Ba₂TiTaO₆ (P4/mmm)
functional: DFT (r2SCAN)
density of states within about 0.4 eV of the Fermi level: 0.235 states/eV per atom

ZnSnS₃ (R3c), neutral Zn-on-Sn antisite defect, cell size N_atoms = 30
functional: DFT (PBE)
mean outward shift of the defect site's first shell of neighbours: -0.051 Å
largest shift of a host atom: 0.188 Å